hydroxylated α-cristobalite SiO2(101) (4.9 OH/nm², single silanols), etch step (*O)3SnF + HF(g) + H2O(g) → (*O)2SnF2···*OH + H2O(g) (HF adding across the Sn-O back bond, with H2O as the proton's relay; Sn in place of the reacting Si atom), 1.63 nm² cell / r2SCAN+rVV10 / change in the cell's outward dipole (after the step, with any gaseous product gone, from the surface before the step) -0.18 e Å
amorphous Si3N4 film surface with NH2 and NH site densities of 4.3 and 4.3 nm⁻², respectively, reaction [CO2]H* + RuO4 → [CO2]ORuO2(OH)* at a full inhibitor layer of HCOOH (bound by HCOOH + NH2* → CHO2* + NH3; 4.3 per nm²), 1.16 nm² cell, gas at 10 Pa / transition-state theory on rev-vdW-DF2//r2SCAN+rVV10 (remark: not checked against measurements; its edge-sharing tetrahedra may be unusually reactive; one patch of a glass that a learned potential made; the slab has a lower form; with estimated vibrations) / log10 of the net rate per site in s⁻¹, ignoring competing reactions (150 °C) -3.7 / log10 of the net rate per site in s⁻¹, ignoring competing reactions (250 °C) -3.1 / log10 of the net rate per site in s⁻¹, ignoring competing reactions (350 °C) -2.6
dissociative attachment process e + OsOCl2 → Cl⁻ + OsOCl in the gas phase / ωB97M-V//ωB97X-D3(BJ) (remark: not checked against measurements; includes a large, rough spin-orbit shift) / thermochemical threshold energy at 0 K 0.13 eV
carborundum (SiC) in F-43m, Sc on Si's site at the intrinsic stacking fault on (111), charge -1, relative to its site in the bulk on the polar fault's lower-energy side / PBEsol on rescaled r2SCAN geometries (VASP) (remark: not checked against measurements; uncertain by about 0.01 eV from the potential step across the fault) / site energy (0.3 Å from the fault's middle towards the cation face, in hexagonal stacking) -0.107 eV / site energy (2.2 Å from the fault's middle towards the anion face, in hexagonal stacking) -0.003 eV
Pd5HgP in P4/mmm, r2SCAN structure / r2SCAN + Boltzmann transport with a constant mean free path (remark: not checked against measurements) / transverse orbital magnetoresistance Δρ/ρ (averaged over three axes, with field times mean free path at 100 T nm) 1.4 % / transverse orbital magnetoresistance Δρ/ρ (averaged over three axes, with field times mean free path at 1000 T nm) 43 % / longitudinal orbital magnetoresistance Δρ/ρ (averaged over three axes, with field times mean free path at 100 T nm) 0.71 % / longitudinal orbital magnetoresistance Δρ/ρ (averaged over three axes, with field times mean free path at 1000 T nm) 18 %
InGaZnO4 in the amorphous phase, O atom (bonded to 1 In, 1 Ga and 2 Zn; 3.32 Å from the defect) at an O vacancy holding one H (charge -1; as H on metal; the missing O was bonded to 1 In, 1 Ga and 1 Zn; nearest metals Ga at 1.8 Å, Zn at 2.1 Å, In at 2.6 Å, Zn at 2.7 Å and Zn at 3.3 Å) / r2SCAN (remark: such values missed their lab check; a learned potential made the glass; it may ionize in a larger cell; metals trap two of the electrons, and in HSE06 such forms are almost never as stable as charge +1; includes a lasting rearrangement of the glass; the sign means little, as η is near 1) / quadrupole coupling C_Q of ¹⁷O -1.51 MHz / field-gradient asymmetry η 0.91
7 S atoms per nm² between two hcp Ru(0001) crystals, listed from the bottom up, close-packed rows parallel / PBEsol (remark: the same calculation in r2SCAN missed its lab check; an idealized interface; the parted faces rebuild; a lower structure may exist) / work of separation (at the weakest cut) 3.39 J/m²
organosilica glass (SiCOH) with equimolar CH3 and Si (model composition Si22C22O33H66), reaction Si-O + HCl → Si-Cl + H-O of one molecule with one Si-O bond, at one 1.64 Å bond picked for a low transition state, with the attacked Si bonded to O at 1.62, O at 1.64, O at 1.65 and C at 1.84 Å, and the leaving O to 2 Si at an angle of 127° to the bond / r2SCAN+rVV10 (remark: the glass is a bond-switching model) / zero-point correction to the energy of the molecule beside the bond before it reacts (relative to the free gas and the empty glass) 0.05 eV / zero-point correction to the reaction energy (from the free gas and the empty glass) 0.13 eV
Ir on Mg(0001) in pseudomorphic registry / r2SCAN+rVV10 / biaxial misfit strain (positive if stretched) (against its own fcc (111)) 17.2 %
amorphous Al2O3 with 7.2 OH/nm², reaction iPrOH → OiPr* + H* (by O-H scission; iPrOH = isopropanol), 1.11 nm² cell / r2SCAN+rVV10 (remark: not checked against measurements; one patch of a glass that a learned potential made; the product is barely a minimum; the slab has a lower form) / reaction energy (from the separated reactants to the adsorbed products) -0.66 eV
Ni_2 supported on non-terminated Ge(100) with a p(2×2) buckled-dimer structure, lowest form found, including any reaction with the surface / HSE06+D3(BJ)//r2SCAN+rVV10 (remark: the same calculation in r2SCAN+rVV10 missed its lab check; an atom lies within the surface; it reacts with the surface, and a lower structure may well be missing) / binding energy per atom against isolated adatoms (positive if bound) 0.49 eV / binding energy per atom against free atoms (positive if bound) 3.23 eV
initially bare TiN(100) with 11.2 × 10¹⁴ N cm⁻² replaced by O, removal of one surface atom as TiO2(g), 0.71 nm² cell / r2SCAN+rVV10 (remark: not checked against measurements; an upper bound; the slab may be too thin) / removal energy (at the easiest site found, with any ligands taken from the surface) 8.87 eV